DFT results

Mg2Sr5Ba5 (C2/m), sodium at the strontium position (Na_Sr) (13-fold site), 1/15 substitution by r2SCAN+rVV10+SOC (remark: doubtful: it includes the strain energy of another functional's geometry) -> substitutional energy 0.2 eV
At2Br (C2), 2D slab, 4 ML by rev-vdW-DF2 -> VBM depth below vacuum 6.0 eV
MgCu2In2S5 (Cm) by r2SCAN -> harmonic average of the effective mass of holes over crystal directions 0.770 m_0
IrLi2Si3 (P63/mmc), neutral interstitial nitrogen atom (N_i), 36-atom supercell, referenced to the pure elements by MS-PBEl (remark: doubtful: it includes the strain energy of another functional's geometry) -> formation enthalpy 0.6 eV
Mg2NaRbP2 (P4mm) by PBEsol -> compression modulus 25 GPa
In2TaTi3C2 (P3m1) by optB86b-vdW -> near-Fermi-level density of states (DOS, window half-width ≈ 0.4 eV) 0.388 states/eV per atom
TiSi (Cmmm), (010)-oriented surface, thickness t = 8.3 Å by r2SCAN+rVV10 -> theoretical E_gap 0.0 eV [measured: bulk TiSi (Pnma): band gap = 0 eV (metallic, no gap)]
Ga3NAsSb (Imm2), (100)-oriented surface, thickness t = 5.6 Å by LDA -> theoretical E_gap 0.0 eV
GaNb6Ge (Pm-3) by PBEsol -> mean atomic volume 17 Å^3/atom
In9LaCa2 (P4/mmm), mercury at the indium position (Hg_In) (site 4 of 4), 1/18 substitution by PBEsol -> near-Fermi-level density of states (DOS, window half-width ≈ 0.4 eV) 0.495 states/eV per atom
Sn4Si4C3Ge5 (P1), antimony at the silicon position (Sb_Si) (site 1 of 4), 1/8 substitution by PET-MAD-S 1.6 (machine-learned potential) -> substitutional energy 0.4 eV
Ga2Pt4Sr (P42/mnm) by PBEsol -> lowest q = 0 optical phonon frequency ν_opt (minus sign if imaginary) 75.25 cm-1
ScSiSe3 (R-3), sheet, 1 layer by LDA -> VBM depth below vacuum 6.4 eV
Pd8Ti (I4/mmm), (001)-oriented surface, thickness t = 5.8 Å by MS-PBEl -> near-Fermi-level density of states (DOS, window half-width ≈ 0.2 eV) 0.880 states/eV per atom
CdNa2Br2Cl2 (Cmmm) by HSE06 (remark: doubtful: it includes the strain energy of another functional's geometry) -> ΔH_mix relative to Na2CdBr4 (Cmmm) and Na2CdCl4 (Cmmm) -5.908 meV atom⁻¹
SnO2 (Fd-3m), (001)-oriented surface, thickness t = 6.7 Å by rigid-ion Morse (force field) -> specific surface energy 1.3 J/m^2
CuGa2PSe2 (I-4m2) by PET-OMAD-S (machine-learned potential) -> G_VRH 33.43 GPa, E_VRH 86.82 GPa, ν (Hill average) 0.299, polycrystalline P-wave velocity 4.745 km/s, shear sound speed (polycrystalline) 2.543 km/s, Θ_D (elastic) 306.5 K
IrCo3Fe2Ti6 (I4mm) by r2SCAN (remark: doubtful) -> mean atomic volume 14 Å^3/atom
CaBaAsP (P3m1) by r2SCAN -> mean atomic volume 30 Å^3/atom
LaH2Cl (R-3m) by rVV10 (remark: without LO-TO splitting) -> maximum zone-center phonon frequency (no LO-TO splitting) 1111 cm-1
NiNb2 (I4/mcm), (100)-oriented surface, thickness t = 6.2 Å by r2SCAN -> work function 3.5 eV
15R-SiC by r2SCANh -> theoretical largest gap near E_F 2.912 eV, theoretical energy separation between the highest filled and lowest empty states 2.912 eV [measured: band gap = 2.9 eV (15R, indirect)]
AlCoRuHf (F-43m), (110)-oriented surface, thickness t = 8.6 Å by HISS -> near-Fermi-level density of states (DOS, window half-width ≈ 0.2 eV) 0.240 states/eV per atom
Y2AuSi2 (P4/mbm), (100) surface, 13.6 Å film by r2SCAN+rVV10 (remark: doubtful: it includes the strain energy of another functional's geometry) -> specific surface energy 1.5 J/m^2
Cu4Ag3 (Cm) by EAM (force field) -> mean atomic volume 14 Å^3/atom
Al2Hf5N3 (R-3m), gallium at the aluminum position (Ga_Al), 1/8 substitution by r2SCAN -> near-Fermi-level density of states (DOS, window half-width ≈ 0.4 eV) 0.310 states/eV per atom
ZnPdF6 (R-3), (11-20)-oriented surface, thickness t = 12.5 Å by HISS -> theoretical smallest valence-to-conduction band gap at the same k-point 3.787 eV
RuKO3 (R-3m), (10-11)-oriented surface, thickness t = 8.9 Å by r2SCAN -> average nearest-neighbour interatomic distance 2.053 Å, slab thickness d between the centres of the outermost atoms 8.877 Å, minimum atomic pair distance r_min 1.732 Å
InTi2ScC (P2/m), magnesium at the scandium position (Mg_Sc), 1/6 substitution by PBEsol -> near-Fermi-level density of states (DOS, window half-width ≈ 0.4 eV) 0.646 states/eV per atom
Sb4SeTe5 (P2/m) by rev-vdW-DF2 -> mean atomic volume 32 Å^3/atom
LaPdGa (P-62m), (10-10) surface, 12.4 Å film by r2SCAN -> near-Fermi-level density of states (DOS, window half-width ≈ 0.2 eV) 0.671 states/eV per atom
Fe6Nb7 μ phase, (10-11)-oriented surface, thickness t = 12.6 Å by r2SCAN -> specific surface energy 2.7 J/m^2